Simulation summary

According to ωB97M-V//ωB97X-D3(BJ), the gas-phase dissociative electron attachment e⁻ + Se(OH)(OEt) → Se(OH) + OEt⁻ (remark: not checked against measurements) has a minimum energy thermochemically required for the reaction at 0 K of 0.81 eV. At the CCSD(T)//ωB97X-D3(BJ) level, ion-pair production in the gas phase (e + TaF4Cl → TaF3Cl⁺ + F⁻ + e) (remark: not checked against measurements) shows a minimum energy thermochemically required for the reaction at 0 K of 10.05 eV. At the PBE0-D3(BJ)//ωB97X-D3(BJ) level, the gas-phase electron-impact dissociative ionization RuHF3 + e⁻ → H⁺ + RuF3 + 2e⁻ (remark: not checked against measurements; a ground state's spin is unsure) shows a minimum energy thermochemically required for the reaction at 0 K of 15.78 eV. According to ωB97M-V//ωB97X-D3(BJ), the gas-phase dissociative electron attachment e⁻ + GaMeBr → GaMe + Br⁻ (remark: not checked against measurements) has a minimum energy thermochemically required for the reaction at 0 K of -0.98 eV. According to ωB97M-V//ωB97X-D3(BJ), the gas-phase dissociative electron attachment e⁻ + CoCl2(NHMe2) → CoCl2⁻ + HNMe2 (remark: not checked against measurements) has a minimum energy thermochemically required for the reaction at 0 K of -1.24 eV. According to ωB97M-V//ωB97X-D3(BJ), the gas-phase dissociative electron attachment e⁻ + BCl2(NSi2H6) → BCl2 + NSi2H6⁻ (remark: not checked against measurements) has a minimum energy thermochemically required for the reaction at 0 K of 2.93 eV. At the B2GP-PLYP-D3(BJ)//ωB97X-D3(BJ) level, the gas-phase electron-impact dissociative ionization IrCl2Br + e⁻ → Cl⁺ + IrClBr + 2e⁻ (remark: not checked against measurements) shows a minimum energy thermochemically required for the reaction at 0 K of 15.48 eV. At the r2SCAN-D4//ωB97X-D3(BJ) level, the gas-phase dissociative ionization e⁻ + Mo(CO)(PMe3) → Mo(PMe3)⁺ + CO + 2 e⁻ (remark: not checked against measurements) shows a minimum energy thermochemically required for the reaction at 0 K of 6.86 eV. According to ωB97M-V//ωB97X-D3(BJ), the gas-phase dissociative ionization e⁻ + BCl3(SMe2) → BCl3⁺ + Me2S + 2 e⁻ (remark: not checked against measurements) has a minimum energy thermochemically required for the reaction at 0 K of 12.06 eV. According to PBE0-D3(BJ)//ωB97X-D3(BJ), the gas-phase ion-pair formation e⁻ + SiMe2F2 → SiMeF2⁺ + CH3⁻ + e⁻ (remark: not checked against measurements) has a minimum energy thermochemically required for the reaction at 0 K of 11.85 eV. According to PBE0-D3(BJ)//ωB97X-D3(BJ), the gas-phase dissociative ionization e⁻ + HfCl4(thf) → HfCl3(thf)⁺ + Cl + 2 e⁻ (thf: tetrahydrofuran) (remark: not checked against measurements) has a minimum energy thermochemically required for the reaction at 0 K of 10.43 eV. At the r2SCAN-D4//ωB97X-D3(BJ) level, the Se(SH)⁻ + Cl dissociation channel of electron attachment to an isolated SeCl(SH) molecule (remark: not checked against measurements) shows a minimum energy thermochemically required for the reaction at 0 K of 0.57 eV.